Calculated properties

compound, space group, system, method, remark, result, expt.
tetragonal NbO4Ti, I-4m2, [001] axis strained uniaxially by +1%, HSE06, -, volume 12.5 Å³ per atom, -
Li6YLuAs4, C2/m, "+3% biaxial strain in the (100) plane, other dimensions held", PBEsol, without LO-TO splitting, highest zone-center phonon frequency 431 cm⁻¹, -
ZnWO4, P2/c, +1% uniaxial strain along [010], DD-RSH-CAM, -, theoretical band gap 5.69 eV, -
L12 Mn3Ge, Pm-3m, -, MS-PBEl, -, net magnetic moment 1.74 μB per atom, "Mn3Ge (D0_22, I4/mmm): saturation moment per atom 0.23 μB (298 K, composition Mn3.4Ge)"
monoclinic SSe3SnZr, Cm, -, GW (G0W0 from r2SCAN), -, theoretical band gap 1.16 eV, -
rhombohedral ordered Sc0.5Al0.5N, R3m, ε_biax = -1% in the (11-20) plane, PBEsol on HSE06 bands + SOC, -, "electron mobility at 300 K (mean over directions) 39.15 cm²/(V s); electron mobility at 300 K (in the strained plane, on average) 42.20 cm²/(V s); electron mobility at 300 K (normal to the strained plane) 33.03 cm²/(V s)", -
tetragonal AuCuY2, P4/mmm, -, PET-MAD-S 1.6 (machine-learned potential), -, bulk modulus 78 GPa, -
MgHgZn2Se4, I-42m, -, DD-r2SCANH, -, theoretical band gap 2.29 eV, -
ScAlGa, I4/mmm, -, PET-OMat-S (machine-learned potential), -, shear modulus (Hill average) 40.12 GPa; Young's modulus (Hill average) 103.5 GPa; elastic constant C11 127.2 GPa; elastic constant C12 75.39 GPa; elastic constant C13 37.91 GPa; elastic constant C33 181.7 GPa, -
monoclinic AsGaNa, C2/m, ε_biax = -3% in the (001) plane, r²SCAN, -, volume 22.4 Å³ per atom, -
tetragonal GeZr2, I4/mcm, -, mBEEF, -, formation energy -0.80 eV per atom, -
orthorhombic Cl2F2PdRb2, Pmm2, -, optB88-vdW, -, volume 25.4 Å³ per atom, -